Compound  Symmetry  Functional  Remark  Formation energy from the elements [eV per atom]  experiment
FrRuCl6  R-3, no. 148  r²SCAN  not the ground state  -1.11  -
Na2CdGeSeS3  Cm, no. 8  GGA-PBEsol  -  -0.76  -
ordered Zn0.25Cd0.75S  I-42m, no. 121  SCAN  doubtful: it includes the strain energy of another functional's geometry  -0.84  -
Hf4ZrN4  I4/m, no. 87  GGA-PBEsol  -  -1.73  -
Hf2Zr2P  P-3m1, no. 164  rMS-RPBEl  -  -0.43  -
CaHfN2  P4/nmm  HSE06  -  -1.44  -
ZnSe  I4/m  r²SCAN  -  -0.71  ZnSe (α, F-43m): formation enthalpy -170.5 kJ/mol (298.15 K, third-law evaluation, transpiration vapour pressure)
ZnCd5O6  P31m, no. 157  r²SCAN  -  -1.25  -